DFT results

When defect complex of an oxygen vacancy and an added nitrogen atom near the a-HfO2/a-In2O3 heterointerface (0.0 Å from interface 1 on the amorphous HfO2 side) is calculated with hybrid DFT (HSE06) (remark: one site in one model; the defect moves or rebonds away from this site; its depth differs with its charge), the total spin magnetization in charge state +5 is 0.00 Bohr magnetons, the closest-neighbor bond length of the N atom, to O, charge state +5 is 1.234 Å and the q_IAO(N), charge state +5 is 0.39 e.

We ran hybrid DFT (HSE06) on an O vacancy near the interface of amorphous HfO2 on amorphous Al2O3 (1.9 Å into the amorphous Al2O3 from interface 1, at a site bonded to 3 Al) (remark: one site in one model) and found that its total spin magnetization in charge state +1 is 1 Bohr magnetons, its minimum Al–Al distance across the vacancy (q = +1) is 3.01 Å and its largest atomic Hirshfeld spin population, on Al, charge state +1 is 0.34 Bohr magnetons.

We ran hybrid DFT (HSE06) on a C vacancy with added 3 H near the interface of nitrided SiO2 on the polar faces of 4H-SiC (interface 1 of nitrided SiO2 on Si-face 4H-SiC (0001), 3.8 Å into the 4H-SiC) (remark: one site in one model) and found that its total spin magnetization in charge state +2 is 1 Bohr magnetons and its largest atomic Hirshfeld spin population, on Si, charge state +2 is 0.25 Bohr magnetons.

We ran hybrid DFT (HSE06) on gallium interstitial near the heterointerface of an amorphous Al2O3 film on amorphous InGaZn4O7 (in a-InGaZn4O7, 1.0 Å from interface 1, nearest neighbours 5 O (q = +3) and 3 O + 1 Zn (q = +1)) (remark: one site in one model; the defect moves or rebonds away from this site) and found that its total spin magnetization in charge state +2 is 1 Bohr magnetons, its closest-neighbor bond length of the Ga atom, to O, charge state +2 is 1.848 Å, its q_IAO(Ga), charge state +2 is 0.71 e and its largest atomic Hirshfeld spin population, on Ga, charge state +2 is 0.40 Bohr magnetons.

We ran RPBE-D3(0) on r²SCAN+rVV10 geometries on one Cl atom on free-standing monolayer 1H-MoS2 with O in place of one S of the upper face (where it lands from below) and found that its net magnetic moment is 1 Bohr magnetons.

We ran hybrid DFT (HSE06) on a Si vacancy near the interface of SiO2 on Si0.5Ge0.5(001) strained to Si (7.9 Å into the Si0.5Ge0.5 from interface 1, at a site bonded to 2 Ge + 2 Si) (remark: one site in one model) and found that its total spin magnetization in charge state -2 is 0.00 Bohr magnetons and its minimum Si–Si distance across the vacancy (q = -2) is 2.72 Å.

When defect complex of an oxygen vacancy and an added hydrogen atom near the a-Al2O3/a-SiO2 heterointerface (0.5 Å from interface 2 on the amorphous Al2O3 side) is calculated with hybrid DFT (HSE06) (remark: one site in one model), the total spin magnetization in charge state -1 is 0.00 Bohr magnetons, the closest-neighbor bond length of the H atom, to Al, charge state -1 is 1.638 Å and the q_IAO(H), charge state -1 is -0.27 e.

When an extra Ni atom in silicon-rich hydrogenated amorphous silicon nitride (SiN:H) with 13% H (charge 0, mean over cells) is calculated with DFT (r2SCAN) (remark: the glass is a bond-switching model), the saddle-point net spin moment for migration is 0.0 Bohr magnetons, the shortest interatomic distance to Ni at the migration transition state is 1.72 Å and the strain energy of the glass at the transition state of migration is 0.96 eV.

We ran hybrid DFT (HSE06) on a Si dangling bond (backed by two Si and one O) with As in place of the Si near the interface of Al2O3 on Si(001) (0.6 Å into the Si from interface 2, the lower (001) face of Si against Al2O3) (remark: one site in one model) and found that its total spin magnetization in charge state -1 is 1 Bohr magnetons, its closest-neighbor bond length of the As atom, to Si, charge state -1 is 2.356 Å, its q_IAO(As), charge state -1 is -0.06 e and its largest atomic Hirshfeld spin population, on As, charge state -1 is 0.64 Bohr magnetons.

When C_O + F near the interface of amorphous SiO2 on amorphous InGaZnO4 (5.4 Å from interface 1 on the amorphous InGaZnO4 side) is calculated with hybrid DFT (HSE06) (remark: one site in one model), the total spin magnetization in charge state +4 is 1 Bohr magnetons and the largest atomic Hirshfeld spin population, on O, charge state +4 is 0.59 Bohr magnetons.

We ran hybrid DFT (HSE06) on a single Ni atom adsorbed on free-standing puckered GeSe monolayer (remark: the same atoms are lower as another defect; such sites, shapes and spins missed their lab check) and found that its M_tot (spin only, q = +2) is 0.0 Bohr magnetons, its shortest Ni–Ge interatomic distance at charge +2 is 2.27 Å, its Ni atom height h relative to the outer atomic plane of the sheet at charge +2 is 0.34 Å, its q_Bader(Ni), charge state +2 is 0.18 e, its M_tot (spin only, q = +1) is 1 Bohr magnetons and its shortest Ni–Ge interatomic distance at charge +1 is 2.33 Å.

When the H interstitial near the amorphous HfO2/monolayer MoS2 interface (distance to interface 2 = 0.5 Å, in a-HfO2, CN(O) = 1 at q = +1, CN(Hf) = 1 at q = -1) is calculated with HSE06+D3(BJ) (remark: one site in one model), the total spin magnetization in charge state -1 is 0.00 Bohr magnetons, the closest-neighbor bond length of the H atom, to Hf, charge state -1 is 1.947 Å and the q_IAO(H), charge state -1 is -0.40 e.